First-principles data

DFT-r2SCAN predicts that Ti2Co4CuAg [P4/mmm] (at a pressure of 10 GPa) (remark: doubtful) has a theoretical VBM–CBM gap of 0.0 eV. DFT-r2SCAN gives Zr3Pt4Sb2As2 [I-42m] a theoretical VBM–CBM gap of 0.8 eV. DFT-PBEsol gives Ru2Al3 [I4/mmm] (at a pressure of 5 GPa) a density of states within about 0.2 eV of the Fermi energy of 0.257 states/eV per atom. MACE-MPA-0 (machine-learned potential) predicts that MnCo2InN [P4/mmm] (+0.8% [001] uniaxial strain) has a total energy per atom referenced to zero strain of 0.568 meV per atom and a uniaxial stress (tension positive) of 1.984 GPa. DFT-r2SCAN gives Ba3PbS4 [P4/mmm] a density of 4.918 g/cm^3, a mean NN distance of 3.090 Å, a lattice parameter a of 4.471 Å, a unit-cell edge length c of 12.62 Å and a ⟨d⟩ from the Pb site to its 6 NNs of 3.128 Å. DFT-HSE06 gives MoRh3Al2 [P4/mmm] a stiffness matrix element C44 of 163.2 GPa, a Voigt-Reuss-Hill Poisson ratio ν_VRH of 0.254, an aggregate compressional wave velocity V_P of 6.849 km/s, a S-wave velocity of the polycrystalline material of 3.933 km/s and a Debye temperature derived from elastic moduli of 547.0 K. DFT-r2SCAN predicts that Ti2CoAl5 [P4/mmm] (at a pressure of 4.5 GPa) (remark: doubtful) has a mean atomic volume of 14 A^3/atom. PBEsol+DMFT gives NiWS4 [P2/c] a maximum long-time d-shell magnetic moment in the paramagnetic phase of 0.144 μB, a max. instantaneous d moment of 0.989 μB and a quasiparticle mass renormalisation of 1.141. r²SCAN+D3(BJ) predicts that C3H9ClSn [P21/m] has a mean atomic volume of 12 A^3/atom. optB88-vdW predicts that Y2Co6Al3B [P-6m2] (remark: doubtful) has a net magnetic moment μ of 0.0 μ_B/atom. mBEEF predicts that Bi2YS4Cl [C2/m] (at a pressure of 1.5 GPa) has a m_e* of 0.30 m0. MACE-MPA-0 (machine-learned potential) gives CoCuO4 [I41md] a mean atomic volume of 10 A^3/atom. DFT-r2SCAN gives Cs2YBiS4 [P2/m] a bulk modulus K of 43 GPa. rMS-RPBEl gives TaMn2Ga [P4/mmm] (+3.6% equibiaxial strain in (001)) a net magnetic moment μ of 0.5 μ_B/atom. DFT-PBEsol gives ordered Ba0.25Ca0.75Te [Cmmm] a directionally averaged hole effective mass (harmonic mean) of 0.324 m0, a G_H of 22.38 GPa, an isotropic Young's modulus in the Voigt–Reuss–Hill (VRH) scheme of 56.14 GPa, a Voigt-Reuss-Hill Poisson ratio ν_VRH of 0.254 and an aggregate compressional wave velocity V_P of 3.800 km/s. DFT-r2SCAN predicts that CaCu2ZrS4 [I222] (at a pressure of 3 GPa) has a median optical transition energy of 3.960 eV. GFN1-xTB (tight binding) gives Ga3Al2P4Sb [Imm2] (+4.5% biaxial strain in the (001) plane) a mean atomic volume of 24 A^3/atom. DFT-r2SCAN gives LaZn2GaAl [Imm2] a mean atomic volume of 20 A^3/atom. rMS-RPBEl predicts that Sc3RhCo2 [I4/mmm] (I4/mmm ordering, 56% unlike pairs) has a spin polarization near the Fermi level of 24.28 % and a maximum site-projected spin moment of 0.894 μB. HSE06+BSE gives LaAuO2 [Pnnm] (biaxially strained by +1.5% in the (010) plane, cell otherwise fixed) a refractive index at 589 nm including excitonic effects of 2.494. PET-OMat-S (machine-learned potential) gives NbMn4Co [F-43m] a heat of formation of 0.0 eV/atom. SevenNet-0 (machine-learned potential) gives ordered Ta0.75Nb0.25Al3 [Im-3m] an aggregate compressional wave velocity V_P of 4.881 km/s, a S-wave velocity of the polycrystalline material of 1.659 km/s and a Debye temperature derived from elastic moduli of 223.0 K. PET-OMat-S (machine-learned potential) gives Mo4Ru2NiAl9 [P4mm] a heat of formation of -0.2 eV/atom. DFT-PBEsol predicts that InGa3As3Sb [P3m1] (on the lattice of InGa3P3Sb) has a G_H of 31.47 GPa, an isotropic Young's modulus in the Voigt–Reuss–Hill (VRH) scheme of 84.18 GPa, a stiffness matrix element C11 of 130.2 GPa, a stiffness matrix element C12 of 70.59 GPa, a stiffness matrix element C13 of 53.04 GPa and a stiffness matrix element C33 of 163.0 GPa. SevenNet-0 (machine-learned potential) gives YSc2InP [P4/mmm] a G_H of 21.42 GPa, an isotropic Young's modulus in the Voigt–Reuss–Hill (VRH) scheme of 58.46 GPa, a stiffness matrix element C11 of 152.0 GPa, a stiffness matrix element C12 of 32.12 GPa, a stiffness matrix element C13 of 25.57 GPa and a stiffness matrix element C33 of 176.6 GPa. DFT-PBEsol gives ordered PbZn0.5Hg0.5Te2 [P2/m] (at a pressure of 6 GPa) a theoretical VBM–CBM gap of 0.0 eV. DFT (LDA) predicts that ZrB12 [Fm-3m] (biaxially strained by +2.4% in the (111) plane, cell otherwise fixed) has a density of states within about 0.4 eV of the Fermi energy of 0.106 states/eV per atom. DFT-r2SCAN predicts that Mg3SiO [Pm-3m] has a theoretical VBM–CBM gap of 0.0 eV. DFT-r2SCAN predicts that ordered Ba0.5Ca0.5Mn2As2 [Pm] (remark: not the ground state) has a net magnetic moment μ of 1.7 μ_B/atom. DFT-PBEsol predicts that RuPt6Ni [P4/mmm] (remark: without LO-TO splitting) has a top zone-centre optical mode of 210 cm-1. GAM predicts that ordered In0.8Ga0.2P0.8Sb0.2 [Imm2] has a lowest Γ-point phonon frequency excluding acoustic modes (imaginary reported as negative) of 39.49 cm-1. PET-MAD-S 1.6 (machine-learned potential) predicts that ordered FrZn0.5Cd0.5As [P-6m2] has a heat of formation of -0.5 eV/atom.